First-principles data

Q: What does DD-r²SCAN give for a Co_Hf center in monoclinic HfO₂ (μ_tot(q = -1) = 4 μB, μ_tot(q = -2) = 3 μB) (remark: such barriers missed their lab check, and real ones can be far lower)?
A: The E_b (Marcus), electron capture, q = -1 is 2.23 eV.